{"formula": "La3Mg3Al8", "sg": "Immm, no. 71", "xc": "r2SCAN", "unscreened plasma energy of free electrons [eV]": 2.89, "least unscreened plasma energy over polarisations [eV]": 2.23, "lowest plasmon [eV]": 12.81, "plasmonic quality −ε1/ε2 at 633 nm": 0.05, "sunlight absorbed by an opaque piece [%]": 38, "daylight through a 10 nm film [%]": 16}
{"formula": "TaCoPd", "sg": "C2/m, no. 12", "xc": "r2SCAN", "electrons per atom (filled shells, Ta 5d)": 4.0, "band centre from the Fermi level (filled shells, Ta 5d) [eV]": -2.89, "electrons per atom (filled shells, Co 3d)": 7.7, "band centre from the Fermi level (filled shells, Co 3d) [eV]": -2.57, "electrons per atom (filled shells, Pd 4d)": 9.2, "band centre from the Fermi level (filled shells, Pd 4d) [eV]": -3.75}
{"formula": "Na4BaO3", "sg": "Cc, no. 9", "xc": "r²SCAN shifted to the HSE06 gap", "refractive index at 589 nm (at 6° from a)": 1.78, "refractive index at 589 nm (along b)": 1.78, "refractive index at 589 nm (nearly perpendicular to the ab plane)": 1.83}
{"formula": "SmRh3B", "sg": "Pm-3m, no. 221", "xc": "r2SCAN", "plasma frequency [eV]": 3.65, "rms Fermi velocity [×10⁵ m/s]": 3.65, "resistivity times mean free path [×10⁻¹⁶ Ω m²]": 15.8, "spin polarisation of current [%]": -32}
{"formula": "La2InSe", "sg": "Cmcm, no. 63", "xc": "r²SCAN+rVV10", "interband ε2 (0.5 eV)": 42, "interband ε2 (0.75 eV)": 32, "interband ε2 (1 eV)": 25, "interband ε2 (1.25 eV)": 17, "interband ε2 (1.5 eV)": 11, "interband ε2 (2 eV)": 10}
{"formula": "Sr2AgSn2", "sg": "C2/m, no. 12", "xc": "r2SCAN", "volume [Å³ per atom]": 30.4}
{"formula": "SrYAlSe4", "sg": "P2_1/m, no. 11", "xc": "r²SCAN+rVV10", "theoretical band gap [eV]": 1.63}
{"formula": "ScPtSi3", "sg": "Cmmm, no. 65", "xc": "r2SCAN", "density [g/cm³]": 6.37}
{"formula": "Sc2GeSe", "sg": "R-3m, no. 166", "xc": "r2SCAN", "field gradient Vzz (Sc) [×10²¹ V/m²]": 0.19, "field gradient's asymmetry (Sc)": 0.00, "quadrupole coupling size (Sc) [MHz]": 1.01, "highest NQR line (Sc) [MHz]": 0.217, "field gradient Vzz (Ge) [×10²¹ V/m²]": -1.33, "field gradient's asymmetry (Ge)": 0.00}
{"formula": "CaPdSi", "sg": "Imm2", "xc": "r2SCAN", "wavelength (dip in reflectance) [nm]": 420, "reflectance (dip in reflectance) [%]": 41}
{"formula": "Y2InN", "sg": "R-3m, no. 166", "xc": "r2SCAN", "wavelength (dip in reflectance) [nm]": 740, "reflectance (dip in reflectance) [%]": 46}
{"formula": "LiCd4Ge5O14(OH)", "sg": "P-1, no. 2", "xc": "r2SCAN", "bulk modulus [GPa]": 89}
{"formula": "KCdCl2F", "sg": "P2_1/m, no. 11", "xc": "r²SCAN+rVV10", "electron mass (along b) [m_e]": 0.40, "electron mass (at 4° from [10−1]) [m_e]": 0.54, "electron mass (at 3° from [101]) [m_e]": 0.58}
{"formula": "KFe4HC13O13", "sg": "Cc", "xc": "r²SCAN+rVV10", "volume [Å³ per atom]": 13.8}
{"formula": "Sm2OSeF2", "sg": "P6_3/m, no. 176", "xc": "r2SCAN", "mean Bader basin volume (Sm) [Å³]": 15.7, "mean Bader basin volume (O) [Å³]": 12.4, "mean Bader basin volume (Se) [Å³]": 30.8, "mean Bader basin volume (F) [Å³]": 12.9}
{"formula": "Y3Mg9Ag2", "sg": "Immm", "xc": "r2SCAN", "bulk modulus [GPa]": 48}
{"formula": "C2H18F6N8O2Si", "sg": "P-1, no. 2", "xc": "r²SCAN+rVV10", "mean Bader basin volume (Si) [Å³]": 2.3, "mean Bader basin volume (C) [Å³]": 4.0, "mean Bader basin volume (O) [Å³]": 19.4, "mean Bader basin volume (N) [Å³]": 14.8, "mean Bader basin volume (H) [Å³]": 2.6, "mean Bader basin volume (F) [Å³]": 14.3}
{"formula": "Li3PdNp2S6", "sg": "C2/m", "xc": "r2SCAN", "volume [Å³ per atom]": 19.7}
{"formula": "TiAu4", "sg": "I4/m, no. 87", "xc": "r2SCAN", "net moment [μB per atom]": 0.00}
{"formula": "K2Ca(SeO3)2", "sg": "R-3m, no. 166", "xc": "r2SCAN", "energy above hull [meV/atom]": 0.0, "cohesive energy [eV/atom]": 4.16, "density [g/cm³]": 3.39}
{"formula": "Ca3RuC4", "sg": "C2/m, no. 12", "xc": "r2SCAN", "electrons per atom (filled shells, Ru 4d)": 7.7, "band centre from the Fermi level (filled shells, Ru 4d) [eV]": -1.55, "electrons per atom (filled shells, C 2p)": 3.4, "band centre from the Fermi level (filled shells, C 2p) [eV]": -4.69}
{"formula": "Ag2ZrF8", "sg": "P-3m1, no. 164", "xc": "r2SCAN", "electron density of states mass [m_e]": 6.5, "effective density of conduction states at 300 K [per cm³]": 4.1e+20, "distance to the next conduction band of its spin [eV]": 0.00, "hole mass [m_e]": 0.62, "hole density of states mass [m_e]": 7.9, "effective density of valence states at 300 K [per cm³]": 5.6e+20}
{"formula": "C5H6AgN3O3", "sg": "P1", "xc": "HSE06", "theoretical least direct gap [eV]": 3.64, "theoretical band gap with spin-orbit coupling [eV]": 3.62}
{"formula": "Ti3Nb3Ge2Si", "sg": "P-62m, no. 189", "xc": "r2SCAN", "permittivity at 633 nm (ε1)": -5.5, "permittivity at 633 nm (ε2)": 32}